With RPBE ΔSCF on r2SCAN+rVV10 geometries, we obtain for an F atom (bonded to Ir of the surface) of reacted SF4 (split into F3S (on Ir) and F (on Ir)) on bare Ir(111) slab (adsorbed at an areal density of 0.98/nm²) (remark: not checked against measurements; other products may be lower) a core-level F 1s binding-energy shift (relative to F bonded to S in gaseous SF4, a mean over 4 such atoms, after adding the adsorbate-free surface's work function) of -6.53 eV. With r2SCAN+rVV10, we obtain for an F atom (bonded to Al of the surface) of intact adsorbed SF4 on Al2O3(0001) (α phase, clean surface) (adsorbed at an areal density of 0.73/nm²) (remark: partly dissociated, with a bond stretched by over 18%; at best metastable, as a reacted form is lower) a bond length F-Al (to the surface) of 1.78 Å and a height above the adsorbate-free surface's top heavy atom of 2.0 Å. With r2SCAN, we obtain for an In atom (bonded to 5 O; 3.54 Å from the defect) at an O vacancy (charge +2; the missing O was bonded to 3 In; nearest metals In at 2.2 Å, In at 2.5 Å, In at 3.1 Å, Ga at 3.5 Å and In at 3.5 Å) in amorphous phase of In-Ga-Zn-O with 3:1:1 cation stoichiometry (remark: such values missed their lab check, which had only other elements; a learned potential made the glass) a quadrupole coupling C_Q of ¹¹⁵In of -184 MHz and a field-gradient asymmetry η of 0.31. Calculations on an O vacancy near the interface of amorphous ZrO2 on amorphous Al2O3 (0.9 Å into the amorphous Al2O3 from interface 1, total charge +2, reaction: H in the O vacancy + H on a nearby anion → the vacancy + H2) with HISS (remark: one path at one site in one model; an end point may not be fully relaxed; may include a change elsewhere in the stack; not checked against measurements) yield a forward barrier of 0.92 eV. With PBEsol ΔSCF on r2SCAN+rVV10 geometries, we obtain for a surface Hf atom (bonded to 6 O, and to O of the adsorbate; 1.6 Å below the adsorbate-free surface's top heavy atom) beside reacted HCOOH (split into CHO2 (on Hf) and H (on N)) on aminated m-HfO2(001) with 3.8 bridging NH2/nm² and 3.8 bridging OH/nm² (adsorbed at an areal density of 0.95/nm²) (remark: its lab check passed, but had no case like this; the surface is metastable, as it has a lower form; other products may be lower; less sure for a transition metal in a compound) a core-level Hf 4f7/2 binding-energy shift (relative to the substrate's own line) of 0.10 eV. Calculations on the ligand transfer F* + TiBr4 → Br* + TiFBr3, which hands Br to a top Zn atom (originally bonded to 4 F and 1 O) on fluorinated wurtzite ZnO(10-10), with 11.9 F per nm² (1.34 nm² cell) with r2SCAN+rVV10 (remark: not checked against measurements; the surface is metastable, as it has a lower form) yield a reaction energy (from the separated reactants to the separated products) of -0.89 eV, a reaction energy (from the separated reactants to the adsorbed products, before desorption) of -1.70 eV and a desorption energy of the gaseous product of 0.81 eV. With RPBE on r2SCAN+rVV10 geometries, we obtain for a zero-bias junction of w-Ga0.67Sc0.33N(0001) with Si-terminated NiSi2(111) on both sides (N = 8 cation planes, ordered alloy, minority cation in zigzag chains, fluorite-type NiSi2 strained to the film, abrupt monodomain model) (remark: the same calculation in r2SCAN+rVV10 missed its lab check; includes any change in the interface's bonding) a change in the electron barrier on polarization switching (pointing away from the electrode minus toward it) of 0.08 eV. With PBEsol on rescaled r2SCAN geometries, we obtain for a free-standing (101) nanofilm (thickness 1.88 nm) of tetragonal HfAl3 (I4/mmm) (D022, 21 layers thick, both faces Al-terminated, termination plane 0.90 Å over the next Al layer) (remark: not checked against measurements; partly reconstructed from the ideal cut) an excess energy over the bulk crystal (0 K, surplus atoms referred to Al metal) of 0.180 eV/atom and an excess energy per nominal surface area (0 K, surplus atoms referred to Al metal) of 1.60 J/m². With r2SCAN, we obtain for a Zn atom (bonded to 4 O at 1.94 to 2.05 Å) (the higher in coupling of 2 such) in amorphous phase of In-Ga-Zn-O with 1:3:6 cation stoichiometry (defect-free, melt-quenched sample 7) (remark: such values missed their lab check; a learned potential made the glass) a quadrupole coupling C_Q of ⁶⁷Zn of 11.3 MHz and a field-gradient asymmetry η of 0.77. Calculations on cleavage on the (210) plane of Mo (Im-3m) (cut between atomic planes 0.70 Å apart) with r2SCAN (remark: not checked against measurements; r2SCAN probably overstates the clean faces' magnetism) yield a relaxed work of separation (both faces together, in the 1×1 cell) of 6.72 J/m², a rigid work of separation (both faces together, unrelaxed) of 7.26 J/m², a peak traction (in rigid separation) of 41.3 GPa, an opening at the peak traction of 0.6 Å and a rigid work of separation per broken bond of 0.72 eV. Calculations on monoclinic (P21/c) Hf0.25Zr0.75O2 with Ba on 3.12% of the cation sites and compensating vacancies on 1.56% of the O sites (stress-free, one quasi-random Zr24Hf7BaO63 cell) with HSE06 on r2SCAN+rVV10 geometries (remark: not checked against measurements) yield an energy relative to the polar Pca21 phase of -47.0 meV per formula unit. Calculations on an O atom (bonded to 1 In, 2 Ga and 1 Zn; 3.22 Å from the defect) at interstitial H (charge -1; as H on metal; nearest metals Ga at 1.6 Å, Ga at 2.7 Å, Ga at 2.9 Å, Zn at 3.2 Å and Zn at 3.4 Å) in amorphous phase of In-Ga-Zn-O with 1:2:1 cation stoichiometry with LAK on r2SCAN geometries (remark: such values missed their lab check; a learned potential made the glass; usually not the lowest form at this charge) yield a quadrupole coupling C_Q of ¹⁷O of 1.79 MHz. With LC-ωPBE-D3(BJ)/SMD//B3LYP-D4, we obtain for aqueous Si-O scission with HF as the etching species (Si(OSiH3)2(OH)-OSiH3 cluster for SiO2) (3 extra explicit H2O, [etchant] = 1 M, associative pathway) (remark: this method missed its lab check) a Gibbs energy of the reactant complex relative to the separated reactants (25 °C) of 21.2 kJ/mol. Calculations on the band of the C-C stretch of CH3 bonded to C (mixed with the skeletal bend at SiH2 bonded to N and O; bend of OH bonded to Ga and In; the 3rd highest in wavenumber of 3 such; one mode per cell) at the reacting site before the step O-H* + O-SiH2(NHtBu)* → (O)2SiH2* + tBuNH2 (earlier: SiH2(NHtBu)2 binds at O-H and loses NHtBu as tBuNH2) on a-InGaZnO4 terminated by OH at an areal density of 6.9 nm⁻² (A_cell = 1.2 nm²) with PBEsol (remark: such values missed their lab check in r2SCAN+rVV10; one small patch, and a learned potential made the glass) yield a harmonic wavenumber of 745 cm-1. Calculations on C on O's site next to Ti on Hf's site in HfZrO4 (Pc) (polar orthorhombic phase, Hf and Zr in alternate (001) planes, charge +2, at a 3-fold site of O, C1 symmetry, local vibrational mode: the only one) with r2SCAN (remark: its lab check passed, but had no case like this) yield an isotope shift of the harmonic wavenumber (¹³C in place of ¹²C at the defect's C) of -26.7 cm-1. Calculations on an In atom (bonded to 5 O; to 6 O without the defect; 2.93 Å from the defect) at interstitial H (charge -1; as H on metal; nearest metals In at 1.8 Å, In at 2.0 Å, Zn at 2.5 Å, Zn at 2.7 Å and In at 2.9 Å) in amorphous phase of In-Ga-Zn-O with 5:1:3 cation stoichiometry with LAK on r2SCAN geometries (remark: such values missed their lab check, which had only other elements; a learned potential made the glass; usually not the lowest form at this charge) yield a quadrupole coupling C_Q of ¹¹⁵In of -263 MHz. Calculations on the (Zr_Al + N_i) complex in wurtzite aluminum nitride (P63mc) (charge +1, spin 1/2, about C1 symmetry, nucleus: Al with 4 N at 1.85 to 1.87 Å, 2.7 Å from the atom with the most spin) with PBEsol on HSE06 geometries yield a quadrupole coupling eQVzz/h of ²⁷Al of 8.35 MHz and a net spin on the atom (in its Voronoi cell) of 0.028 electrons. Calculations on a free-standing (01-12) nanofilm (thickness 1.48 nm) of trigonal Al3Pt2 (P-3m1) (21-layer slab at 300 K, current in the [2-1-10] direction, from site projections within atomic spheres) with r2SCAN yield a share of the ballistic conductance (layer 1 from the top, Al) of 1.4 %, a share of the ballistic conductance (layer 2 from the top, Al/Pt) of 14.4 %, a share of the ballistic conductance (layer 3 from the top, Al) of 1.5 %, a share of the ballistic conductance (layer 4 from the top, Al) of 0.9 %, a share of the ballistic conductance (layer 5 from the top, Al/Pt) of 11.9 % and a share of the ballistic conductance (layer 6 from the top, Al) of 0.8 %. Calculations on BCl3 adsorbed on fluorinated rutile GeO2(110) with 5.6 terminal and 5.6 bridging F per nm² (intact molecule, surface coverage 0.93 nm^-2) with RPBE-D3//r2SCAN+rVV10 (remark: not checked against measurements; depends on the slab's thickness; at best metastable, as a reacted form is lower in r2SCAN+rVV10) yield an adsorption energy (negative if bound) of -0.27 eV. Calculations on the polar Pca2₁ phase of Hf0.25Zr0.75O2 with 6.25 cat.% Si (zero pressure, one Zr23Hf7Si2O64 SQS) with HSE06 (remark: the polar phase is strongly distorted; a more distorted form of the stress-free polar phase is lower) yield a mean static permittivity (at fixed strain) of 27.8, a static permittivity along the long axis a (at fixed strain) of 19.9, a static permittivity along b (at fixed strain) of 30.1 and a static permittivity along the polar axis c (at fixed strain) of 33.2. With r2SCAN, we obtain for an O atom (bonded to 3 Ga; 3.05 Å from the defect) at an O vacancy (charge 0; the missing O was bonded to 2 Ga; nearest metals Ga at 1.4 Å, Ga at 1.6 Å, Ga at 2.7 Å, Ga at 3.6 Å and Ga at 3.6 Å) in non-crystalline Ga2O3 (remark: not checked against measurements; a learned potential made the glass; with the core hole its sign may differ) an initial-state O 1s binding-energy shift (relative to its element's mean in the defect-free film) of 0.17 eV and an initial-state O 1s binding-energy shift (relative to the same atom without the defect) of -0.12 eV. Calculations on a Ti atom (bonded to 5 N at 1.99 to 2.16 Å; 2.2 Å from the defect's centre; in the electrode's outer plane) at C on O's site (in the electrode's outer plane) in a stack of amorphous Ta2O5 sandwiched between TiN(001) electrodes with 5.2 additional O atoms/nm² with r2SCAN ΔSCF (remark: atoms' shifts narrowly missed their lab check; one small model of the interface; includes a wider rearrangement of the stack; atoms move off their sites) yield a core-level Ti 2p binding-energy shift (relative to the same atom without the defect) of -0.53 eV. Calculations on an ordered monolayer of C6H6O (R-OH → RO* + ½ H2, R = phenyl) on bare Ta(110) (5.21 molecules per nm², 2 per cell) with optB88-vdW on rev-vdW-DF2 geometries (remark: this kind of calculation missed its lab check; such changes were mostly too negative; noisy by about 0.05 eV) yield a change in work function on coating of -1.98 eV. With LAK on r2SCAN geometries, we obtain for a Zn atom (bonded to 4 O; to 5 O without the defect; 2.75 Å from the defect) at an O vacancy with one H 4.1 Å away (charge -1; as H on metal; the missing O was bonded to 1 In and 3 Zn; the metals nearest to the vacant site are In at 1.4 Å, Zn at 1.8 Å, Zn at 2.1 Å, Zn at 2.7 Å and Zn at 3.3 Å) in amorphous In-Zn mixed oxide with a molar In-to-Zn ratio of 1:3 (remark: such values missed their lab check; a learned potential made the glass; it may ionize in a larger cell; metals trap two of the electrons, and in HSE06 such forms are almost never as stable as charge +1; the sign means little, as η is near 1) a quadrupole coupling C_Q of ⁶⁷Zn of -21.1 MHz. Calculations on an O atom (bonded to 2 In and 2 Ga; 3.54 Å from the defect) at interstitial H (charge -1; as a hydroxyl; nearest metals Ga at 2.3 Å, Ga at 2.5 Å, In at 2.5 Å, Ga at 2.9 Å and In at 3.0 Å) in amorphous In-Ga oxide (In:Ga = 1:2) with r2SCAN (remark: such values missed their lab check; a learned potential made the glass; metals trap two of the electrons, and in HSE06 such forms are almost never as stable as charge +1; includes a lasting rearrangement of the glass) yield a quadrupole coupling C_Q of ¹⁷O of -2.05 MHz and a field-gradient asymmetry η of 0.58. With r2SCAN, we obtain for a Ga atom (bonded to 4 O; 3.32 Å from the defect) at interstitial H (charge -1; as H on metal; nearest metals In at 1.8 Å, Zn at 2.7 Å, In at 2.9 Å, In at 3.3 Å and Ga at 3.3 Å) in amorphous phase of In-Ga-Zn-O with 10:1:1 cation stoichiometry (remark: such values missed their lab check; a learned potential made the glass; the structure isn't a minimum in HSE06; usually not the lowest form at this charge) a quadrupole coupling C_Q of ⁷¹Ga of 12.9 MHz and a field-gradient asymmetry η of 0.19. With ωB97M-V//ωB97X-D3(BJ), we obtain for gaseous Sb(OH)(OiPr)2 (name: hydroxodiisopropoxoantimony) (remark: not checked against measurements) a vertical ionization energy of 9.55 eV, an adiabatic ionization energy of 8.92 eV, an adiabatic electron affinity of 0.37 eV and an anion vertical detachment energy of 2.10 eV. With DD-PBE0 on r2SCAN geometries, we obtain for borosilicate glass with 4 B per 15 Si and one extra Ca atom (charge +2, Fermi level at the gap centre, ⟨lowest-energy site⟩ averaged over the simulation cells) (remark: not checked against measurements; the glass is a bond-switching model) a solution energy (against a free Ca atom) of -4.58 eV. With ωB97M-V//r2SCAN+rVV10, we obtain for Hf(NEtMe)4 adsorbed on Si0.5Ge0.5(100), with OH on each dimer's Si and H on its Ge, on alternate sides of the row (coverage 0.41 per nm², reacted: HfC12H33N4 (with H from the surface, on O)) (remark: not checked against measurements; one random arrangement of the alloy; other products may be lower) a reactive adsorption energy from the gas (negative if exothermic) of -2.47 eV. Calculations on the gas-phase dissociative electron attachment e⁻ + CoCp(CO)(py) → CoCp(CO)⁻ + pyridine (py: pyridine) with r2SCAN-D4//ωB97X-D3(BJ) (remark: not checked against measurements; a ground state's spin is unsure) yield a thermochemical threshold energy at 0 K of -0.40 eV. With r2SCAN on HSE06 geometries, we obtain for the (B_Si + Sc_Si) complex in 4H-silicon carbide (4H polytype, charge -1, spin 1/2, on the hexagonal site of Si and the quasi-cubic site of Si, about Cs symmetry, nucleus: B with 4 C at 1.69 to 1.82 Å, part of the defect, 1.69 Å from the atom with the most spin) a quadrupole coupling eQVzz/h of ¹¹B of -0.43 MHz and a net spin on the atom (in its Voronoi cell) of -0.012 electrons. With PBEsol, we obtain for polar orthorhombic (Pca21) Hf0.5Zr0.5O2 with Sc on 12.5% of the cation sites and compensating vacancies on 3.12% of the O sites ((001) film at +2% biaxial strain, one quasi-random Hf14Zr14Sc4O62 cell, uniform polarization reversal with the polar and spacer layers swapping roles) (remark: the same calculation in r2SCAN+rVV10 missed its lab check; real films switch at far lower fields) an intrinsic coercive field from the path's steepest slope (forward) of 21.2 MV/cm and an intrinsic coercive field from the path's steepest slope (backward) of 14.3 MV/cm.